First-principles data

rhombohedral ordered Sn0.25Si0.25Ge0.5 (R3m, no. 160)
functional: revTPSS
DOS within ~0.2 eV of EF: 0.049 states/eV per atom

monoclinic Ge2Ga2Te5 (Cm, no. 8)
functional: PBE
volume per atom: 28.9 Å³ per atom

CdS (P63mc), on the lattice of CdSe
functional: PBEsol
bulk modulus B0: 33 GPa
measured: unstrained CdS (P63mc): bulk modulus 61.5 GPa

tetragonal NaBiRu2O6 (P4/mmm, no. 123)
functional: MACE-MPA-0 (machine-learned potential)
bulk modulus B0: 162 GPa

monoclinic Nb2TiVO8 (C2/m, no. 12), +4.5% shear deformation between [010] and [001]
functional: PBEsol
DOS within ~0.4 eV of EF: 0.461 states/eV per atom
degree of spin polarisation around EF: 52.78 %
largest on-site spin moment: 1.598 Bohr magnetons
strain energy: 6.825 meV per atom
tangential stress: 4.446 GPa

orthorhombic B3NP2 (Imm2, no. 44), +2% equibiaxial strain in (100)
functional: PBE
hole effective mass (harmonic mean over directions): 0.294 m0

cubic MgLiSn (F-43m, no. 216)
functional: PBEsol
volume per atom: 21.4 Å³ per atom

trigonal MgZn5O6 (P3m1, no. 156), uniaxial strain ε = -1.5% along [1-100]
functional: PET-OMat-S+D3(BJ) (machine-learned potential)
volume per atom: 12.0 Å³ per atom